Simulation summary

PBEsol on r²SCAN geometries gives Sc migration by the vacancy mechanism in HfC (Fm-3m) (on Hf's site, paired with a vacancy of Hf) (remark: not checked against measurements; a lower path may be missing; activation energies built on it missed their lab check) a migration barrier in all three dimensions of 5.61 eV and a maximum saddle-point energy of the dopant-moving jumps, with the lowest dopant–vacancy pair as zero of 5.61 eV.
r2SCAN gives vacancy-mediated migration of Cu in Al (aluminum) (Fm-3m, No. 225) (replacing aluminum, with an aluminum-site vacancy as its partner) (remark: not checked against measurements) a migration barrier in all three dimensions of 0.65 eV, a maximum saddle-point energy of the dopant-moving jumps, with the lowest dopant–vacancy pair as zero of 0.65 eV and a solute–vacancy binding energy (positive = attractive) of 0.01 eV.
r2SCAN gives vacancy-mediated migration of Pd in TaSi2 (tantalum disilicide) (P6_222, No. 180) (replacing tantalum, with a tantalum-site vacancy as its partner) (remark: not checked against measurements; an upper bound; activation energies built on it missed their lab check) a migration barrier in all three dimensions of 5.46 eV and a maximum saddle-point energy of the dopant-moving jumps, with the lowest dopant–vacancy pair as zero of 4.91 eV.
PBEsol gives diffusion of the pair of substitutional P and a vacancy on Co sites along the Σ5 (310)[001] symmetric tilt grain boundary in fluorite CoSi2 (remark: not checked against measurements; the defect's lowest form includes an antisite, and might come apart; a path might leave an antisite behind; a lower path may exist) a [001] migration barrier of 4.15 eV, a [1-30] migration barrier of 4.82 eV, a migration barrier along the easiest direction, referenced to bulk of 1.94 eV and a migration barrier in the easiest direction minus the bulk's, plus the segregation energy of -0.54 eV.
PBEsol predicts that diffusion of the pair of substitutional Sb and a vacancy on Si sites along the (211) twin boundary in C11b WSi2 (remark: not checked against measurements) has a [1-20] migration barrier of 2.40 eV, a [21-5] migration barrier of 2.40 eV and a migration barrier along the easiest direction, referenced to bulk of 1.35 eV.
RPBE on r²SCAN geometries predicts that migration of the Rh interstitial in TiSi2 (titanium disilicide) (Cmcm, No. 63) (a < c < b) (remark: not checked against measurements) has an activation energy for migration within the (010) plane of 2.94 eV, an upper limit on the migration energy for diffusion in all three dimensions of 4.12 eV and a transition-state solution energy of Rh, highest saddle, vs. elemental bulk Rh of 3.24 eV.
PBEsol on r²SCAN geometries predicts that migration of the Pd interstitial in RhSi (rhodium silicide) (Pnma, No. 62) (lattice parameters b < a < c) (remark: not checked against measurements) has a migration barrier Em (∥ [010]) of 0.59 eV, a migration barrier in all three dimensions of 1.82 eV, a transition-state solution energy of Pd, highest saddle, vs. elemental bulk Pd of 3.46 eV, a true interstitial energy above the ground-state configuration on a host lattice site of 0.16 eV and a migration barrier for purely interstitial diffusion, without occupying a host lattice site of 1.62 eV.
optB86b-vdW on r²SCAN geometries gives Sn migration by the vacancy mechanism in MoC (P-6m2) (on C's site, paired with a vacancy of C) (remark: not checked against measurements; an upper bound; activation energies built on it missed their lab check) an activation energy for migration within the (001) plane of 2.81 eV, an upper limit on the migration energy for diffusion in all three dimensions of 4.70 eV and a maximum saddle-point energy of the dopant-moving jumps, with the lowest dopant–vacancy pair as zero of 2.71 eV.
r2SCAN predicts that diffusion of the Mo_Au-V_Au complex in Au (gold) (path: the lowest for long-range travel) has a diffusion energy barrier of 1.16 eV.
optB86b-vdW on r²SCAN geometries gives vacancy-mediated migration of Co in MoSi2 (molybdenum disilicide) (I4/mmm, No. 139) (replacing silicon, with a silicon-site vacancy as its partner) (remark: not checked against measurements; a lower resting form in this method isn't counted; an upper bound; activation energies built on it missed their lab check) an activation energy for migration within the (001) plane of 0.47 eV and an upper limit on the migration energy for diffusion in all three dimensions of 2.00 eV.
PBEsol on r²SCAN geometries gives vacancy-mediated migration of Be in Mo3Al (Pm-3n, No. 223) (Be substituting for Mo together with an Mo vacancy as the initial state, whose lowest-energy solute-vacancy complex places Be on an Al site) (remark: not checked against measurements; an upper bound; activation energies built on it missed their lab check) a migration barrier in all three dimensions of 2.84 eV and a maximum saddle-point energy of the dopant-moving jumps, with the lowest dopant–vacancy pair as zero of 2.16 eV.
RPBE gives diffusion of the interstitial O along the coincidence interface of NiAl(110) with O-terminated α-quartz SiO2(0001) (15:8 surface unit cells, twist angle 30°, in-plane strain in SiO2 of 2.9% and 0.8%) (remark: the same calculation in r2SCAN missed its lab check; an idealized interface; some host atoms leave their sites in the lowest form) a [001] migration barrier of 2.03 eV, a [1-10] migration barrier of 2.03 eV, a migration barrier along the easiest direction, referenced to bulk of 1.94 eV and a migration barrier in the easiest direction minus the bulk's, plus the segregation energy of -1.13 eV.
RPBE on r²SCAN geometries predicts that vacancy-mediated migration of In in V2AlC (vanadium aluminum carbide) (P6_3/mmc, No. 194) (replacing aluminum, with an aluminum-site vacancy as its partner) (remark: not checked against measurements; activation energies built on it missed their lab check) has an activation energy for migration within the (001) plane of 0.74 eV and a maximum saddle-point energy of the dopant-moving jumps, with the lowest dopant–vacancy pair as zero of 0.57 eV.
PBEsol predicts that diffusion of the Si self-interstitial along the coincidence interface of B20 CoSi(001) with N-terminated TiN(111) (6:15 surface unit cells, twist angle 0°, in-plane strain in TiN of 1.5% and -2.4%) (remark: the same calculation in r2SCAN missed its lab check; an idealized interface; the defect's lowest form includes an antisite, and might come apart; a path might leave an antisite behind; not relaxed in its magnetic state; the interface was relaxed in a higher electronic state) has a [010] migration barrier of 2.02 eV, a migration barrier along the easiest direction, referenced to bulk of 0.43 eV and a migration barrier in the easiest direction minus the bulk's, plus the segregation energy of -5.23 eV.
RPBE on r²SCAN geometries gives Ir migration by the interstitial mechanism in MoN (Pnma) (axes b < c < a) (remark: not checked against measurements; the perfect host can distort, which makes this less sure) a migration barrier Em (∥ [010]) of 2.07 eV, an activation energy for migration within the (100) plane of 2.33 eV, a migration barrier in all three dimensions of 2.64 eV and a transition-state solution energy of Ir, highest saddle, vs. elemental bulk Ir of 9.78 eV.
r2SCAN predicts that Bi migration by the vacancy mechanism in Ta2C (P-3m1) (on Ta's site, paired with a vacancy of Ta) (remark: not checked against measurements; activation energies built on it missed their lab check) has an activation energy for migration within the (001) plane of 5.62 eV, an upper limit on the migration energy for diffusion in all three dimensions of 7.77 eV and a maximum saddle-point energy of the dopant-moving jumps, with the lowest dopant–vacancy pair as zero of 5.62 eV.
RPBE on r²SCAN geometries gives Sn migration by the vacancy mechanism in TiSi (Pnma) (on Si's site, paired with a vacancy of Si, axes b < c < a) (remark: not checked against measurements; activation energies built on it missed their lab check) a migration barrier Em (∥ [100]) of 3.34 eV, an upper limit on the migration energy for diffusion in all three dimensions of 3.56 eV and a maximum saddle-point energy of the dopant-moving jumps, with the lowest dopant–vacancy pair as zero of 2.66 eV.
HSE06 on r²SCAN geometries predicts that vacancy-mediated migration of Si in TaN (tantalum nitride) (P-62m, No. 189) (replacing tantalum, with a tantalum-site vacancy as its partner) (remark: not checked against measurements; a hybrid on so coarse a k-mesh is unreliable in a metal; activation energies built on it missed their lab check) has a migration barrier Em (∥ [001]) of 4.35 eV and a maximum saddle-point energy of the dopant-moving jumps, with the lowest dopant–vacancy pair as zero of 4.35 eV.
optB86b-vdW on r²SCAN geometries gives vacancy-mediated migration of Fe in OsAl (Pm-3m, No. 221) (replacing aluminum, with an aluminum-site vacancy as its partner) (remark: not checked against measurements; activation energies built on it missed their lab check) a migration barrier in all three dimensions of 4.08 eV and a maximum saddle-point energy of the dopant-moving jumps, with the lowest dopant–vacancy pair as zero of 4.52 eV.